Simulation summary

## otherwise H-covered Si(110), band of the antisymmetric deformation of GeH3 bonded to Ge (4 modes per cell) at the reacting site after the step Ge2H6(g) → GeH3* + GeH3* (at two bonded surface atoms (bare Ge and bare Ge)), 1.3 nm² cell
r2SCAN+rVV10 results
remark: not checked against measurements; the product may have lower forms
IIR per cell (E ⊥ surface): 3.7 km/mol

## hydroxylated α-cristobalite SiO2(101) (single silanols, 4.9 OH/nm²), band of the O-H stretch of OH bonded to Hf (the highest in wavenumber of 3 such; one mode per cell) at the reacting site before the step Hf-O-H* + AlMe3 → Hf-O-AlMe2* + CH4 (earlier: HfCl4 binds at O-H and loses Cl as HCl, then H2O replaces the grafted group's Cl with OH, releasing HCl (three times)), 1.6 nm² cell
rev-vdW-DF2 results
remark: not checked against measurements
IIR per cell (E ⊥ surface): 99 km/mol

## amorphous InGaZnO4 with 6.9 OH/nm², band of the bend of OH bonded to two Zn (the lower in wavenumber of 2 such; one mode per cell) at the reacting site before the step O-H* + O-SiH3* → (O)2SiH2* + H2 (earlier: SiH3(NiPr2) binds at O-H and loses NiPr2 as HNiPr2), 1.2 nm² cell
GGA-PBEsol results
remark: not checked against measurements; one small patch, and a learned potential made the glass; less sure, as it couples to atoms that were held
IIR per cell (E ⊥ surface): 2.5 km/mol

## β-Si3N4(0001) with surface densities of 6.0 nm⁻² for NH2 and 6.0 nm⁻² for NH, band of the antisymmetric deformation of CH3 bonded to N (mixed with the antisymmetric deformation of CH3 bonded to C; 4 modes per cell) at the reacting site after the step N-H* + Mo(NtBu)2(NMe2)2 → N-Mo(NtBu)2(NMe2)* + HNMe2, 1.5 nm² cell
rev-vdW-DF2 results
remark: not checked against measurements; the product may have lower forms
IIR per cell (E ⊥ surface): 6.3 km/mol

## clean Ru(0001), band of the C-C stretch of CH bonded to two C and Ru (mixed with the bend of CH bonded to two C and two Ru; the 4th highest in wavenumber of 4 such; one mode per cell) at the reacting site after the step RuCp2 → C10H9Ru* + H* (RuCp2 dissociates at a C-H bond of a ring), 1.0 nm² cell
GGA-PBEsol results
remark: not checked against measurements; the product may have lower forms
IIR per cell (E ⊥ surface): 0.7 km/mol

## clean Rh(111), band of the skeletal bend at CH bonded to two C and Ru (mixed with the antisymmetric Ru-C stretch of CH bonded to two C and Ru; the lower in wavenumber of 2 such; 2 modes per cell) at the reacting site after the step RuCp2 → Ru(C5H5)* + C5H5*, 1.0 nm² cell
r2SCAN+rVV10 results
remark: not checked against measurements; the product may have lower forms
IIR per cell (E ⊥ surface): 0.0 km/mol

## O/Ir(111) at θ = 1/4 ML, fcc hollow sites, (2×2), band of the symmetric Ru-C stretch of CH bonded to two C and Ru (one mode per cell) at the reacting site after the step RuCp2 → Ru(C5H5)* + C5H5*, 1.0 nm² cell
r2SCAN+rVV10 results
remark: not checked against measurements; the product may have lower forms
IIR per cell (E ⊥ surface): 1.8 km/mol

## amorphous HfO2 with 6.7 OH/nm², band of the O-H stretch of OH bonded to two Hf (2 modes per cell) at the reacting site after the step O-H* + O-HfCl3* → (O)2HfCl2* + HCl (earlier: HfCl4 binds at O-H and loses Cl as HCl), 1.2 nm² cell
GGA-PBEsol results
remark: not checked against measurements; one small patch, and a learned potential made the glass; the product may have lower forms
IIR per cell (E ⊥ surface): 34 km/mol

## Ge(100)-(2×1) with 0.5 ML SH and 0.5 ML H (one of each on every dimer, SH all on one side of the row), band of the bend of SH bonded to Ge (2 modes per cell) at the reacting site after the step S-H* + Hf(NMe2)4 → S-Hf(NMe2)3* + HNMe2, 1.3 nm² cell
rev-vdW-DF2 results
remark: not checked against measurements; the product may have lower forms
IIR per cell (E ⊥ surface): 0.0 km/mol

## clean Mo(110), band of the bend of CH bonded to two C and two Mo (mixed with the bend of CH bonded to two C and Mo; C-C stretch of CH bonded to two C and Mo; the 3rd highest in wavenumber of 5 such; one mode per cell) at the reacting site after the step C5H5* → C5H4* + H* (earlier: Cp is adsorbed alone), 1.1 nm² cell
rev-vdW-DF2 results
remark: not checked against measurements; the product may have lower forms
IIR per cell (E ⊥ surface): 3.1 km/mol

## amorphous Al2O3 with 7.2 OH/nm², band of the Hf-Cl stretch of Cl bonded to Hf (one mode per cell) at the reacting site after the step O-H* + HfCl4 → O-HfCl3* + HCl, 1.1 nm² cell
rev-vdW-DF2 results
remark: not checked against measurements; one small patch, and a learned potential made the glass; other bonds also changed, which the equation doesn't show; the product may have lower forms; less sure, as it couples to atoms that were held
IIR per cell (E ⊥ surface): 21 km/mol

## GaN(10-10) slab with a single H adsorbed on every top-layer N and a single NH2 on every top-layer Ga, band of the bend of NH bonded to three Ga (the higher in wavenumber of 2 such; one mode per cell) at the reacting site before the step N-H* + SiMe3(NMe2) → N-SiMe3* + HNMe2, 1.0 nm² cell
rev-vdW-DF2 results
remark: not checked against measurements
IIR per cell (E ⊥ surface): 0.0 km/mol

## clean Ag(111), band of the antisymmetric deformation of CH3 bonded to N (the higher in wavenumber of 2 such; 2 modes per cell) at the reacting site after the step SiMe3(NMe2) → SiMe3* + NMe2*, 1.2 nm² cell
rev-vdW-DF2 results
remark: not checked against measurements; the product may have lower forms
IIR per cell (E ⊥ surface): 2.8 km/mol

## OH-terminated monoclinic ZrO2(-111) (4.5 bridging OH nm⁻²), band of the Hf-Cl stretch of Cl bonded to Hf (mixed with the Hf-O stretch of O bonded to Hf and three Zr; one mode per cell) at the reacting site after the step O-H* + O-HfCl3* → (O)2HfCl2* + HCl (earlier: HfCl4 binds at O-H and loses Cl as HCl), 1.3 nm² cell
r2SCAN+rVV10 results
remark: not checked against measurements; the product may have lower forms; less sure, as it couples to atoms that were held
IIR per cell (E ⊥ surface): 54 km/mol

## AlN(10-10), with one OH on each top Al and one H on each top N, band of the rock of CH3 bonded to Si (mixed with the antisymmetric Si-C stretch of CH3 bonded to Si; the lower in wavenumber of 2 such; 2 modes per cell) at the reacting site after the step O-H* + SiMe3(NMe2) → O-SiMe3* + HNMe2, 0.9 nm² cell
r2SCAN+rVV10 results
remark: not checked against measurements; the product may have lower forms
IIR per cell (E ⊥ surface): 1.1 km/mol